Simulation summary

RPBE predicts that the (112) surface of ReW2Ti in Immm, no. 71 (remark: on (112), C next to Re, Ti and W, O to Ti and W) has a barrier to splitting adsorbed CO in RPBE of 0.55 eV, a transition-state energy for splitting CO in RPBE of -1.27 eV and an energy of CO's fragments side by side in RPBE of -3.15 eV.

RPBE gives the (001) surface of ZnAu11Ba in C2/m, no. 12 (remark: on the BaAu2 side of (001), C next to Au, O to Au and Ba) a barrier to splitting adsorbed CO in RPBE of 3.88 eV, a barrier to splitting gaseous CO in RPBE of 3.55 eV, an energy of CO's fragments side by side in RPBE of 3.06 eV and a transition-state energy for splitting CO in RPBE of 3.549 eV.